Computed values

amorphous InGaZnO4, O atom (bonded to 2 In and 1 Ga at 1.84 to 2.11 Å), defect-free, quenched sample 4; HSE06 on r2SCAN geometries (remark: such values missed their lab check; a learned potential made the glass); nuclear quadrupole coupling constant C_Q of ¹⁷O: 5.76 MHz